Relaxed structures from a DFT study of the reaction SiHCl2* → SiCl2* + H* (decomposition of an adsorbed fragment; the group's H moves to a surface Ge atom that is two bonds from its site) at the two atoms of one dimer (Ge-SiHCl2 and Ge-H) on otherwise clean Si(001)-2×1, with its top layer of Ge

They can include metastable forms and reference structures, such as a clean host or a free molecule. Learned potentials proposed many of the starting structures, and made any amorphous part.

A slab (Cl2Ge16H34Si97), relaxed in r2SCAN+rVV10 with the first 64 atoms held:
149
Lattice="15.3748 0 0 0 15.3748 0 0 0 25" pbc="T T F"
H 1.922 0.789 6
H 5.766 0.789 6
H 9.609 0.789 6
H 13.453 0.789 6
H 1.922 3.055 6
H 5.766 3.055 6
H 9.609 3.055 6
H 13.453 3.055 6
H 1.922 4.633 6
H 5.766 4.633 6
H 9.609 4.633 6
H 13.453 4.633 6
H 1.922 6.899 6
H 5.766 6.899 6
H 9.609 6.899 6
H 13.453 6.899 6
H 1.922 8.476 6
H 5.766 8.476 6
H 9.609 8.476 6
H 13.453 8.476 6
H 1.922 10.742 6
H 5.766 10.742 6
H 9.609 10.742 6
H 13.453 10.742 6
H 1.922 12.32 6
H 5.766 12.32 6
H 9.609 12.32 6
H 13.453 12.32 6
H 1.922 14.586 6
H 5.766 14.586 6
H 9.609 14.586 6
H 13.453 14.586 6
Si 1.922 1.922 6.968
Si 5.766 1.922 6.968
Si 9.609 1.922 6.968
Si 13.453 1.922 6.968
Si 1.922 5.766 6.968
Si 5.766 5.766 6.968
Si 9.609 5.766 6.968
Si 13.453 5.766 6.968
Si 1.922 9.609 6.968
Si 5.766 9.609 6.968
Si 9.609 9.609 6.968
Si 13.453 9.609 6.968
Si 1.922 13.453 6.968
Si 5.766 13.453 6.968
Si 9.609 13.453 6.968
Si 13.453 13.453 6.968
Si 0 1.922 8.327
Si 3.844 1.922 8.327
Si 7.687 1.922 8.327
Si 11.531 1.922 8.327
Si 0 5.766 8.327
Si 3.844 5.766 8.327
Si 7.687 5.766 8.327
Si 11.531 5.766 8.327
Si 0 9.609 8.327
Si 3.844 9.609 8.327
Si 7.687 9.609 8.327
Si 11.531 9.609 8.327
Si 0 13.453 8.327
Si 3.844 13.453 8.327
Si 7.687 13.453 8.327
Si 11.531 13.453 8.327
Si 3.858 0 9.688
Si 7.637 0 9.689
Si 11.54 -0.001 9.69
Si 15.323 0 9.686
Si 3.889 3.843 9.683
Si 7.672 3.842 9.68
Si 11.581 3.843 9.686
Si 15.355 3.844 9.684
Si 3.856 7.687 9.684
Si 7.646 7.688 9.682
Si 11.558 7.686 9.679
Si 15.324 7.688 9.687
Si 3.889 11.533 9.682
Si 7.674 11.534 9.68
Si 11.585 11.534 9.683
Si 15.359 11.531 9.685
Si 1.898 0 10.966
Si 1.939 3.842 10.962
Si 9.626 3.84 10.961
Si 1.899 7.688 10.966
Si 9.602 7.684 10.952
Si 1.942 11.53 10.965
Si 9.631 11.538 10.955
Si 9.581 15.368 10.98
Si 5.744 0 11.127
Si 13.427 0 11.123
Si 5.788 3.838 11.113
Si 13.474 3.848 11.126
Si 5.748 7.687 11.11
Si 13.433 7.688 11.128
Si 5.788 11.542 11.109
Si 13.477 11.528 11.125
Si 1.923 1.923 12.301
Si 9.615 1.924 12.308
Si 1.92 5.762 12.297
Si 9.648 5.762 12.279
Si 1.927 9.61 12.303
Si 9.663 9.614 12.26
Si 9.61 13.442 12.32
Si 1.922 13.452 12.301
Si 5.766 1.925 12.522
Si 13.455 1.923 12.518
Si 5.748 5.764 12.501
Si 13.442 5.766 12.53
Si 5.748 9.616 12.491
Si 13.446 9.611 12.528
Si 5.767 13.451 12.524
Si 13.454 13.452 12.518
Si 7.769 5.787 13.734
Si 7.784 9.591 13.689
Si 0.076 1.794 13.796
Si 7.762 1.787 13.802
Si 11.463 2.047 13.802
Si 3.77 2.057 13.797
Si 3.763 5.638 13.785
Si 11.432 5.678 13.798
Si 0.074 5.898 13.794
Si 0.077 9.478 13.796
Si 3.773 9.745 13.795
Si 11.438 9.709 13.791
Si 3.77 13.325 13.796
Si 11.465 13.318 13.807
Si 0.075 13.578 13.795
Si 7.758 13.579 13.818
Ge 2.91 0.003 14.603
Ge 0.938 3.848 14.604
Ge 8.688 3.796 14.635
Ge 2.928 7.692 14.614
Ge 0.94 11.528 14.605
Ge 10.601 15.37 14.606
Ge 8.676 11.563 14.658
Ge 8.445 7.702 14.989
Ge 10.942 7.698 14.982
Ge 0.529 -0.001 15.406
Ge 8.218 0.002 15.41
Ge 3.325 3.853 15.41
Ge 11.063 3.858 15.406
Ge 0.535 7.688 15.416
Ge 3.324 11.534 15.414
Ge 11.066 11.511 15.419
H 11.406 7.699 16.449
Cl 5.421 7.271 16.971
Si 7.376 7.941 17.08
Cl 7.351 9.944 17.574
H 7.982 7.231 18.226

A slab (Cl2Ge16H34Si97), relaxed in r2SCAN+rVV10 with the first 64 atoms held:
149
Lattice="15.3748 0 0 0 15.3748 0 0 0 25" pbc="T T F"
H 1.922 0.789 6
H 5.766 0.789 6
H 9.609 0.789 6
H 13.453 0.789 6
H 1.922 3.055 6
H 5.766 3.055 6
H 9.609 3.055 6
H 13.453 3.055 6
H 1.922 4.633 6
H 5.766 4.633 6
H 9.609 4.633 6
H 13.453 4.633 6
H 1.922 6.899 6
H 5.766 6.899 6
H 9.609 6.899 6
H 13.453 6.899 6
H 1.922 8.476 6
H 5.766 8.476 6
H 9.609 8.476 6
H 13.453 8.476 6
H 1.922 10.742 6
H 5.766 10.742 6
H 9.609 10.742 6
H 13.453 10.742 6
H 1.922 12.32 6
H 5.766 12.32 6
H 9.609 12.32 6
H 13.453 12.32 6
H 1.922 14.586 6
H 5.766 14.586 6
H 9.609 14.586 6
H 13.453 14.586 6
Si 1.922 1.922 6.968
Si 5.766 1.922 6.968
Si 9.609 1.922 6.968
Si 13.453 1.922 6.968
Si 1.922 5.766 6.968
Si 5.766 5.766 6.968
Si 9.609 5.766 6.968
Si 13.453 5.766 6.968
Si 1.922 9.609 6.968
Si 5.766 9.609 6.968
Si 9.609 9.609 6.968
Si 13.453 9.609 6.968
Si 1.922 13.453 6.968
Si 5.766 13.453 6.968
Si 9.609 13.453 6.968
Si 13.453 13.453 6.968
Si 0 1.922 8.327
Si 3.844 1.922 8.327
Si 7.687 1.922 8.327
Si 11.531 1.922 8.327
Si 0 5.766 8.327
Si 3.844 5.766 8.327
Si 7.687 5.766 8.327
Si 11.531 5.766 8.327
Si 0 9.609 8.327
Si 3.844 9.609 8.327
Si 7.687 9.609 8.327
Si 11.531 9.609 8.327
Si 0 13.453 8.327
Si 3.844 13.453 8.327
Si 7.687 13.453 8.327
Si 11.531 13.453 8.327
Si 3.858 0 9.688
Si 7.637 0.001 9.689
Si 11.538 0.001 9.691
Si 15.322 0 9.686
Si 3.89 3.842 9.681
Si 7.674 3.84 9.679
Si 11.586 3.84 9.682
Si 15.359 3.844 9.686
Si 3.856 7.688 9.684
Si 7.646 7.688 9.682
Si 11.559 7.69 9.677
Si 15.324 7.688 9.687
Si 3.889 11.532 9.684
Si 7.672 11.533 9.681
Si 11.579 11.531 9.687
Si 15.355 11.531 9.685
Si 9.603 7.694 10.949
Si 1.898 0 10.966
Si 9.58 0.006 10.981
Si 1.943 3.844 10.965
Si 9.633 3.836 10.952
Si 1.899 7.687 10.966
Si 1.938 11.532 10.963
Si 9.624 11.535 10.964
Si 5.743 0 11.127
Si 13.426 0.001 11.123
Si 5.787 3.832 11.108
Si 13.478 3.847 11.125
Si 5.748 7.688 11.109
Si 13.433 7.688 11.128
Si 5.788 11.536 11.114
Si 13.473 11.526 11.127
Si 1.923 1.922 12.302
Si 9.61 1.934 12.321
Si 1.928 5.764 12.303
Si 9.67 5.762 12.251
Si 1.919 9.613 12.298
Si 9.644 9.612 12.283
Si 1.922 13.452 12.301
Si 9.613 13.451 12.312
Si 5.767 1.924 12.524
Si 13.454 1.923 12.519
Si 5.748 5.759 12.488
Si 13.448 5.764 12.526
Si 5.747 9.611 12.503
Si 13.441 9.609 12.532
Si 5.765 13.45 12.522
Si 13.455 13.452 12.517
Si 7.791 5.783 13.671
Si 7.766 9.585 13.741
Si 0.075 1.794 13.796
Si 7.757 1.793 13.818
Si 3.769 2.055 13.797
Si 11.464 2.058 13.808
Si 3.774 5.634 13.795
Si 11.439 5.668 13.788
Si 0.078 5.894 13.794
Si 0.073 9.474 13.796
Si 3.76 9.741 13.787
Si 11.43 9.698 13.8
Si 3.768 13.321 13.797
Si 11.463 13.329 13.803
Si 0.075 13.578 13.796
Si 7.76 13.587 13.806
Ge 2.91 0.001 14.603
Ge 10.6 0.007 14.608
Ge 0.941 3.844 14.605
Ge 2.927 7.686 14.614
Ge 0.936 11.525 14.605
Ge 8.688 11.579 14.64
Ge 8.674 3.813 14.653
Ge 8.444 7.663 14.988
Ge 10.943 7.676 14.983
Ge 8.216 -0.001 15.413
Ge 3.326 3.846 15.415
Ge 11.065 3.867 15.417
Ge 0.534 7.684 15.417
Ge 3.32 11.526 15.411
Ge 11.065 11.518 15.408
Ge 0.529 15.373 15.406
H 11.407 7.672 16.45
Cl 5.409 8.051 16.972
Si 7.351 7.342 17.061
Cl 7.274 5.313 17.449
H 7.957 7.968 18.253

A slab (Cl2Ge16H34Si97), relaxed in r2SCAN+rVV10 with the first 64 atoms held:
149
Lattice="15.3748 0 0 0 15.3748 0 0 0 25" pbc="T T F"
H 1.922 0.789 6
H 5.766 0.789 6
H 9.609 0.789 6
H 13.453 0.789 6
H 1.922 3.055 6
H 5.766 3.055 6
H 9.609 3.055 6
H 13.453 3.055 6
H 1.922 4.633 6
H 5.766 4.633 6
H 9.609 4.633 6
H 13.453 4.633 6
H 1.922 6.899 6
H 5.766 6.899 6
H 9.609 6.899 6
H 13.453 6.899 6
H 1.922 8.476 6
H 5.766 8.476 6
H 9.609 8.476 6
H 13.453 8.476 6
H 1.922 10.742 6
H 5.766 10.742 6
H 9.609 10.742 6
H 13.453 10.742 6
H 1.922 12.32 6
H 5.766 12.32 6
H 9.609 12.32 6
H 13.453 12.32 6
H 1.922 14.586 6
H 5.766 14.586 6
H 9.609 14.586 6
H 13.453 14.586 6
Si 1.922 1.922 6.968
Si 5.766 1.922 6.968
Si 9.609 1.922 6.968
Si 13.453 1.922 6.968
Si 1.922 5.766 6.968
Si 5.766 5.766 6.968
Si 9.609 5.766 6.968
Si 13.453 5.766 6.968
Si 1.922 9.609 6.968
Si 5.766 9.609 6.968
Si 9.609 9.609 6.968
Si 13.453 9.609 6.968
Si 1.922 13.453 6.968
Si 5.766 13.453 6.968
Si 9.609 13.453 6.968
Si 13.453 13.453 6.968
Si 0 1.922 8.327
Si 3.844 1.922 8.327
Si 7.687 1.922 8.327
Si 11.531 1.922 8.327
Si 0 5.766 8.327
Si 3.844 5.766 8.327
Si 7.687 5.766 8.327
Si 11.531 5.766 8.327
Si 0 9.609 8.327
Si 3.844 9.609 8.327
Si 7.687 9.609 8.327
Si 11.531 9.609 8.327
Si 0 13.453 8.327
Si 3.844 13.453 8.327
Si 7.687 13.453 8.327
Si 11.531 13.453 8.327
Si 3.874 0 9.691
Si 7.659 0 9.695
Si 11.565 0 9.679
Si 15.34 0 9.68
Si 3.879 3.844 9.678
Si 7.657 3.842 9.677
Si 11.566 3.841 9.688
Si 15.35 3.843 9.692
Si 3.873 7.688 9.693
Si 7.646 7.688 9.688
Si 11.557 7.688 9.676
Si 15.339 7.687 9.678
Si 3.879 11.531 9.678
Si 7.655 11.532 9.678
Si 11.563 11.533 9.689
Si 15.346 11.533 9.69
Si 1.911 0.001 10.964
Si 9.624 0 10.972
Si 1.936 3.847 10.968
Si 9.607 3.839 10.958
Si 1.909 7.689 10.964
Si 9.609 7.689 10.955
Si 1.932 11.534 10.964
Si 9.604 11.535 10.962
Si 5.764 0 11.134
Si 13.45 -0.001 11.112
Si 5.768 3.845 11.106
Si 13.457 3.838 11.13
Si 5.761 7.688 11.139
Si 13.444 7.688 11.103
Si 5.768 11.527 11.108
Si 13.454 11.535 11.131
Si 1.922 1.923 12.302
Si 9.606 1.925 12.308
Si 1.925 5.77 12.304
Si 9.576 5.761 12.272
Si 1.92 9.613 12.297
Si 9.571 9.613 12.28
Si 1.919 13.455 12.301
Si 9.604 13.451 12.309
Si 5.761 1.932 12.514
Si 13.453 1.913 12.522
Si 5.774 5.752 12.519
Si 13.469 5.773 12.507
Si 5.773 9.621 12.524
Si 13.465 9.601 12.51
Si 5.759 13.443 12.513
Si 13.449 13.46 12.523
Si 11.442 5.795 13.736
Si 11.438 9.576 13.743
Si 0.075 1.787 13.796
Si 11.457 1.774 13.804
Si 3.769 2.059 13.796
Si 7.752 2.05 13.795
Si 3.776 5.635 13.79
Si 7.782 5.663 13.776
Si 0.08 5.902 13.801
Si 0.079 9.473 13.799
Si 3.767 9.746 13.78
Si 7.779 9.706 13.789
Si 3.767 13.317 13.793
Si 7.75 13.318 13.795
Si 0.073 13.586 13.794
Si 11.453 13.591 13.807
Ge 2.919 0 14.601
Ge 0.932 3.843 14.603
Ge 10.538 3.791 14.626
Ge 2.938 7.692 14.613
Ge 0.931 11.532 14.601
Ge 10.527 11.578 14.636
Ge 8.603 15.37 14.604
Ge 8.28 7.68 14.964
Ge 10.77 7.681 15.042
Ge 0.536 -0.001 15.411
Ge 3.313 3.851 15.409
Ge 8.162 3.855 15.397
Ge 0.542 7.688 15.423
Ge 3.311 11.524 15.407
Ge 8.149 11.518 15.41
Ge 10.987 15.372 15.416
H 11.355 7.679 16.459
Cl 5.41 8.395 16.992
Si 7.351 7.677 17.141
H 7.246 6.357 17.796
Cl 8.399 8.903 18.412

A slab (Cl2Ge16H34Si97), relaxed in r2SCAN+rVV10 with the first 64 atoms held:
149
Lattice="15.3748 0 0 0 15.3748 0 0 0 25" pbc="T T F"
H 1.922 0.789 6
H 5.766 0.789 6
H 9.609 0.789 6
H 13.453 0.789 6
H 1.922 3.055 6
H 5.766 3.055 6
H 9.609 3.055 6
H 13.453 3.055 6
H 1.922 4.633 6
H 5.766 4.633 6
H 9.609 4.633 6
H 13.453 4.633 6
H 1.922 6.899 6
H 5.766 6.899 6
H 9.609 6.899 6
H 13.453 6.899 6
H 1.922 8.476 6
H 5.766 8.476 6
H 9.609 8.476 6
H 13.453 8.476 6
H 1.922 10.742 6
H 5.766 10.742 6
H 9.609 10.742 6
H 13.453 10.742 6
H 1.922 12.32 6
H 5.766 12.32 6
H 9.609 12.32 6
H 13.453 12.32 6
H 1.922 14.586 6
H 5.766 14.586 6
H 9.609 14.586 6
H 13.453 14.586 6
Si 1.922 1.922 6.968
Si 5.766 1.922 6.968
Si 9.609 1.922 6.968
Si 13.453 1.922 6.968
Si 1.922 5.766 6.968
Si 5.766 5.766 6.968
Si 9.609 5.766 6.968
Si 13.453 5.766 6.968
Si 1.922 9.609 6.968
Si 5.766 9.609 6.968
Si 9.609 9.609 6.968
Si 13.453 9.609 6.968
Si 1.922 13.453 6.968
Si 5.766 13.453 6.968
Si 9.609 13.453 6.968
Si 13.453 13.453 6.968
Si 0 1.922 8.327
Si 3.844 1.922 8.327
Si 7.687 1.922 8.327
Si 11.531 1.922 8.327
Si 0 5.766 8.327
Si 3.844 5.766 8.327
Si 7.687 5.766 8.327
Si 11.531 5.766 8.327
Si 0 9.609 8.327
Si 3.844 9.609 8.327
Si 7.687 9.609 8.327
Si 11.531 9.609 8.327
Si 0 13.453 8.327
Si 3.844 13.453 8.327
Si 7.687 13.453 8.327
Si 11.531 13.453 8.327
Si 3.874 0 9.691
Si 7.659 0 9.696
Si 11.565 0 9.679
Si 15.34 0 9.68
Si 3.879 3.844 9.678
Si 7.656 3.843 9.678
Si 11.564 3.841 9.689
Si 15.346 3.842 9.69
Si 3.873 7.687 9.693
Si 7.646 7.688 9.688
Si 11.557 7.687 9.676
Si 15.339 7.688 9.678
Si 3.879 11.531 9.678
Si 7.656 11.533 9.677
Si 11.566 11.534 9.688
Si 15.349 11.532 9.692
Si 9.624 0.001 10.972
Si 1.932 3.839 10.964
Si 9.604 3.841 10.961
Si 1.909 7.684 10.964
Si 9.609 7.687 10.955
Si 1.936 11.526 10.968
Si 9.606 11.537 10.958
Si 1.911 15.372 10.964
Si 5.764 0.001 11.134
Si 13.45 0.001 11.112
Si 5.768 3.848 11.108
Si 13.454 3.84 11.13
Si 5.761 7.688 11.139
Si 13.444 7.687 11.103
Si 5.768 11.531 11.106
Si 13.456 11.537 11.13
Si 1.92 1.918 12.302
Si 9.604 1.925 12.309
Si 1.92 5.761 12.297
Si 9.571 5.762 12.28
Si 1.924 9.603 12.306
Si 9.575 9.615 12.272
Si 1.921 13.45 12.301
Si 9.605 13.451 12.309
Si 5.759 1.933 12.513
Si 13.45 1.915 12.523
Si 5.774 5.755 12.524
Si 13.464 5.774 12.509
Si 5.773 9.624 12.519
Si 13.469 9.602 12.508
Si 5.761 13.444 12.514
Si 13.452 13.462 12.522
Si 11.438 5.8 13.743
Si 11.442 9.581 13.736
Si 0.073 1.786 13.796
Si 11.454 1.785 13.806
Si 3.768 2.064 13.796
Si 7.75 2.056 13.794
Si 3.767 5.635 13.778
Si 7.78 5.668 13.789
Si 0.079 5.899 13.798
Si 0.08 9.471 13.803
Si 3.776 9.746 13.792
Si 7.781 9.711 13.776
Si 3.768 13.322 13.793
Si 7.752 13.323 13.796
Si 0.075 13.586 13.795
Si 11.457 13.601 13.805
Ge 2.919 0.006 14.602
Ge 8.603 0.003 14.604
Ge 0.931 3.842 14.601
Ge 10.528 3.798 14.635
Ge 2.938 7.689 14.614
Ge 0.931 11.53 14.603
Ge 10.537 11.585 14.627
Ge 8.28 7.694 14.963
Ge 10.77 7.695 15.041
Ge 0.536 -0.001 15.411
Ge 10.986 0.005 15.416
Ge 3.311 3.859 15.407
Ge 8.15 3.855 15.41
Ge 0.542 7.683 15.423
Ge 3.313 11.532 15.409
Ge 8.161 11.518 15.398
H 11.355 7.699 16.459
Cl 5.419 6.955 16.994
Si 7.353 7.691 17.14
H 7.236 9.011 17.794
Cl 8.414 6.475 18.411

A slab (Cl2Ge16H34Si97), relaxed in r2SCAN+rVV10 with the first 64 atoms held:
149
Lattice="15.3748 0 0 0 15.3748 0 0 0 25" pbc="T T F"
H 1.922 0.789 6
H 5.766 0.789 6
H 9.609 0.789 6
H 13.453 0.789 6
H 1.922 3.055 6
H 5.766 3.055 6
H 9.609 3.055 6
H 13.453 3.055 6
H 1.922 4.633 6
H 5.766 4.633 6
H 9.609 4.633 6
H 13.453 4.633 6
H 1.922 6.899 6
H 5.766 6.899 6
H 9.609 6.899 6
H 13.453 6.899 6
H 1.922 8.476 6
H 5.766 8.476 6
H 9.609 8.476 6
H 13.453 8.476 6
H 1.922 10.742 6
H 5.766 10.742 6
H 9.609 10.742 6
H 13.453 10.742 6
H 1.922 12.32 6
H 5.766 12.32 6
H 9.609 12.32 6
H 13.453 12.32 6
H 1.922 14.586 6
H 5.766 14.586 6
H 9.609 14.586 6
H 13.453 14.586 6
Si 1.922 1.922 6.968
Si 5.766 1.922 6.968
Si 9.609 1.922 6.968
Si 13.453 1.922 6.968
Si 1.922 5.766 6.968
Si 5.766 5.766 6.968
Si 9.609 5.766 6.968
Si 13.453 5.766 6.968
Si 1.922 9.609 6.968
Si 5.766 9.609 6.968
Si 9.609 9.609 6.968
Si 13.453 9.609 6.968
Si 1.922 13.453 6.968
Si 5.766 13.453 6.968
Si 9.609 13.453 6.968
Si 13.453 13.453 6.968
Si 0 1.922 8.327
Si 3.844 1.922 8.327
Si 7.687 1.922 8.327
Si 11.531 1.922 8.327
Si 0 5.766 8.327
Si 3.844 5.766 8.327
Si 7.687 5.766 8.327
Si 11.531 5.766 8.327
Si 0 9.609 8.327
Si 3.844 9.609 8.327
Si 7.687 9.609 8.327
Si 11.531 9.609 8.327
Si 0 13.453 8.327
Si 3.844 13.453 8.327
Si 7.687 13.453 8.327
Si 11.531 13.453 8.327
Si 3.871 0 9.688
Si 7.658 0 9.692
Si 11.568 0 9.675
Si 15.338 0 9.68
Si 3.882 3.845 9.679
Si 7.657 3.843 9.678
Si 11.563 3.842 9.689
Si 15.349 3.843 9.691
Si 3.875 7.687 9.695
Si 7.647 7.688 9.69
Si 11.554 7.688 9.678
Si 15.338 7.688 9.679
Si 3.882 11.529 9.679
Si 7.657 11.532 9.678
Si 11.563 11.533 9.689
Si 15.349 11.532 9.691
Si 1.909 0 10.964
Si 9.627 0 10.961
Si 1.936 3.844 10.966
Si 9.604 3.844 10.963
Si 1.909 7.687 10.965
Si 9.608 7.688 10.963
Si 1.936 11.53 10.966
Si 9.604 11.531 10.963
Si 5.76 0.001 11.126
Si 13.449 0 11.112
Si 13.455 3.837 11.127
Si 5.77 3.851 11.11
Si 5.763 7.688 11.145
Si 13.441 7.688 11.104
Si 5.77 11.525 11.11
Si 13.455 11.538 11.127
Si 1.92 1.921 12.301
Si 9.61 1.921 12.297
Si 1.922 5.766 12.302
Si 9.569 5.763 12.287
Si 1.922 9.608 12.303
Si 9.569 9.613 12.287
Si 1.92 13.453 12.301
Si 9.609 13.455 12.298
Si 5.758 1.929 12.505
Si 13.449 1.915 12.522
Si 5.781 5.756 12.532
Si 13.463 5.769 12.505
Si 5.78 9.619 12.533
Si 13.463 9.606 12.505
Si 5.758 13.446 12.505
Si 13.448 13.461 12.522
Si 11.442 5.791 13.742
Si 11.442 9.585 13.742
Si 0.072 1.786 13.794
Si 11.452 1.779 13.802
Si 7.752 2.044 13.773
Si 3.77 2.059 13.793
Si 3.773 5.636 13.792
Si 7.784 5.667 13.809
Si 0.074 5.897 13.796
Si 0.074 9.476 13.797
Si 3.774 9.744 13.793
Si 7.784 9.706 13.809
Si 3.769 13.321 13.791
Si 7.752 13.329 13.774
Si 0.072 13.587 13.793
Si 11.451 13.596 13.803
Ge 2.919 0.002 14.6
Ge 8.603 -0.001 14.593
Ge 0.927 3.841 14.603
Ge 10.526 3.79 14.634
Ge 2.917 7.69 14.602
Ge 0.927 11.532 14.603
Ge 10.525 11.585 14.635
Ge 8.298 7.687 15.004
Ge 10.788 7.688 15.034
Ge 0.535 -0.001 15.41
Ge 10.984 0.001 15.415
Ge 3.31 3.848 15.408
Ge 8.148 3.826 15.397
Ge 0.533 7.686 15.412
Ge 3.31 11.533 15.408
Ge 8.147 11.546 15.397
H 11.378 7.688 16.449
Si 7.778 7.696 17.321
H 6.335 7.716 17.654
Cl 8.584 6.036 18.228
Cl 8.628 9.339 18.219

A slab (Cl2Ge16H36Si97), relaxed in r2SCAN+rVV10 with the first 64 atoms held:
151
Lattice="15.3748 0 0 0 15.3748 0 0 0 25" pbc="T T F"
H 1.922 0.789 6
H 5.766 0.789 6
H 9.609 0.789 6
H 13.453 0.789 6
H 1.922 3.055 6
H 5.766 3.055 6
H 9.609 3.055 6
H 13.453 3.055 6
H 1.922 4.633 6
H 5.766 4.633 6
H 9.609 4.633 6
H 13.453 4.633 6
H 1.922 6.899 6
H 5.766 6.899 6
H 9.609 6.899 6
H 13.453 6.899 6
H 1.922 8.476 6
H 5.766 8.476 6
H 9.609 8.476 6
H 13.453 8.476 6
H 1.922 10.742 6
H 5.766 10.742 6
H 9.609 10.742 6
H 13.453 10.742 6
H 1.922 12.32 6
H 5.766 12.32 6
H 9.609 12.32 6
H 13.453 12.32 6
H 1.922 14.586 6
H 5.766 14.586 6
H 9.609 14.586 6
H 13.453 14.586 6
Si 1.922 1.922 6.968
Si 5.766 1.922 6.968
Si 9.609 1.922 6.968
Si 13.453 1.922 6.968
Si 1.922 5.766 6.968
Si 5.766 5.766 6.968
Si 9.609 5.766 6.968
Si 13.453 5.766 6.968
Si 1.922 9.609 6.968
Si 5.766 9.609 6.968
Si 9.609 9.609 6.968
Si 13.453 9.609 6.968
Si 1.922 13.453 6.968
Si 5.766 13.453 6.968
Si 9.609 13.453 6.968
Si 13.453 13.453 6.968
Si 0 1.922 8.327
Si 3.844 1.922 8.327
Si 7.687 1.922 8.327
Si 11.531 1.922 8.327
Si 0 5.766 8.327
Si 3.844 5.766 8.327
Si 7.687 5.766 8.327
Si 11.531 5.766 8.327
Si 0 9.609 8.327
Si 3.844 9.609 8.327
Si 7.687 9.609 8.327
Si 11.531 9.609 8.327
Si 0 13.453 8.327
Si 3.844 13.453 8.327
Si 7.687 13.453 8.327
Si 11.531 13.453 8.327
Si 15.324 0 9.682
Si 3.893 3.846 9.692
Si 7.663 3.845 9.687
Si 11.554 3.85 9.699
Si 15.35 3.844 9.691
Si 3.861 7.681 9.68
Si 7.649 7.684 9.681
Si 11.568 7.675 9.663
Si 15.338 7.685 9.68
Si 3.888 11.539 9.677
Si 7.67 11.536 9.675
Si 11.592 11.543 9.668
Si 15.364 11.534 9.685
Si 3.868 15.372 9.696
Si 7.638 15.372 9.694
Si 11.526 15.368 9.693
Si 9.621 7.653 10.929
Si 9.642 11.56 10.926
Si 1.898 0.005 10.963
Si 1.938 3.847 10.967
Si 9.599 3.862 10.996
Si 1.908 7.691 10.966
Si 1.946 11.536 10.966
Si 9.575 15.355 11.001
Si 13.421 -0.001 11.108
Si 5.79 3.844 11.139
Si 13.456 3.848 11.127
Si 5.747 7.673 11.108
Si 13.444 7.679 11.104
Si 5.779 11.55 11.104
Si 13.476 11.535 11.114
Si 5.754 15.367 11.15
Si 9.706 9.608 12.152
Si 1.916 1.924 12.303
Si 9.558 1.92 12.299
Si 1.916 5.77 12.304
Si 9.572 5.791 12.338
Si 1.946 9.614 12.302
Si 9.535 13.422 12.347
Si 1.909 13.46 12.3
Si 5.774 1.92 12.541
Si 13.452 1.914 12.512
Si 5.766 5.776 12.544
Si 13.445 5.77 12.525
Si 5.752 9.612 12.454
Si 13.49 9.604 12.488
Si 13.446 13.458 12.511
Si 5.776 13.438 12.56
Si 7.85 9.608 13.496
Si 11.468 9.604 13.694
Si 0.068 1.793 13.798
Si 7.775 1.839 13.821
Si 11.431 1.953 13.757
Si 3.764 2.056 13.797
Si 3.761 5.641 13.798
Si 11.421 5.768 13.777
Si 0.069 5.904 13.799
Si 0.091 9.476 13.783
Si 3.794 9.749 13.798
Si 3.755 13.329 13.793
Si 11.431 13.399 13.775
Si 0.06 13.591 13.794
Si 7.751 5.806 13.866
Si 7.75 13.476 13.916
Ge 2.903 0.005 14.608
Ge 0.926 3.848 14.604
Ge 2.926 7.702 14.61
Ge 0.923 11.536 14.585
Ge 10.459 15.363 14.667
Ge 10.87 7.726 15.007
Ge 8.379 7.85 15.025
Ge 8.322 11.37 15.033
Ge 10.819 11.461 15.02
Ge 8.317 3.816 15.06
Ge 10.809 3.852 15.057
Ge 0.518 0.002 15.412
Ge 8.101 0.002 15.429
Ge 3.307 3.848 15.411
Ge 0.536 7.697 15.413
Ge 3.294 11.541 15.402
H 11.431 7.776 16.435
H 11.411 11.451 16.435
H 7.808 3.8 16.508
H 11.409 3.819 16.468
Si 7.781 9.583 16.63
Cl 5.765 9.491 17.083
Cl 8.816 9.597 18.413
